First-principles data

Bi2F7Tl [P2_1/c]; r²SCAN; density 7.54 g/cc; decomposition energy (negative if stable) 35 meV/atom; E_coh 3.73 eV atom⁻¹
ScMnGe [P-62m]; r²SCAN; density 5.53 g/cc; decomposition energy (negative if stable) -48 meV/atom; E_coh 4.39 eV atom⁻¹; electronic DOS g(E_F) 0.61 per eV per atom
Al [P6/mmm]; r²SCAN; density 2.01 g/cc; decomposition energy (negative if stable) 348 meV/atom; E_coh 3.24 eV atom⁻¹; electronic DOS g(E_F) 0.51 per eV per atom; vs experiment: Al (Fm-3m): density = 2.7 g/cm³ (cast), cohesive energy = 3.34 eV per atom (at 0 K)
SeSi2 [Cmcm]; r²SCAN; density 3.18 g/cc; decomposition energy (negative if stable) 54 meV/atom
AlCrF6 [Fm-3m]; r²SCAN+U; density 3.16 g/cc; decomposition energy (negative if stable) 28 meV/atom
L21 AlNi2Ta; r²SCAN; density 10.34 g/cc; decomposition energy (negative if stable) 13 meV/atom; E_coh 5.69 eV atom⁻¹; electronic DOS g(E_F) 0.51 per eV per atom
Sr3CaRhO6 [R-3c]; r²SCAN; density 5.35 g/cc; decomposition energy (negative if stable) -28 meV/atom; E_coh 5.31 eV atom⁻¹
α-GaO(OH) [Pnma]; r²SCAN; density 5.20 g/cc; decomposition energy (negative if stable) -13 meV/atom; E_coh 4.44 eV atom⁻¹; vs experiment: density = 5.23 g/cm³ (orthorhombic, 298 K)
Sr3Ga3N5 [P-1]; r²SCAN; density 5.32 g/cc; decomposition energy (negative if stable) -2 meV/atom; E_coh 4.19 eV atom⁻¹; vs experiment: density = 5.322 g/cm³ (triclinic, X-ray density)
Ca2InN [Cmcm]; r²SCAN; density 3.95 g/cc; decomposition energy (negative if stable) -14 meV/atom; E_coh 3.68 eV atom⁻¹; electronic DOS g(E_F) 0.28 per eV per atom; vs experiment: Ca2InN (orthorhombic): density = 3.915 g/cm³ (single crystal, 160 K, X-ray density from lattice parameters)
V2Mn3CoGa2 [R3m]; r²SCAN; density 7.22 g/cc; decomposition energy (negative if stable) 71 meV/atom; E_coh 3.92 eV atom⁻¹; electronic DOS g(E_F) 0.45 per eV per atom
Ba3O11Te4 [P-1]; r²SCAN+rVV10; density 5.60 g/cc; decomposition energy (negative if stable) -12 meV/atom; E_coh 4.67 eV atom⁻¹